DFT results

At the r2SCAN+rVV10 + spin-orbit coupling level, Mg-for-Mo substitution in a freestanding 2H-phase MoTe2 monolayer (remark: its spin or shape changed in this method; such values missed their lab check) shows a charge-state transition level (+/0) referenced to the VBM of -0.23 eV, a charge-state transition level (+/0) under the CBM of 1.27 eV and a vacuum-aligned ε(+1/0) of -5.17 eV.
At the PBE0-D3(BJ)//ωB97X-D3(BJ) level, the product complex for the gas-phase protonolysis reaction Ni(CH2CHCH2)2 + CH3OH → Ni(CH2CHCH2)(CH3O) + CH3CHCH2 (spin singlet) (remark: not checked against measurements) shows a ΔH_298 with respect to the isolated reactants of -7.5 kJ/mol.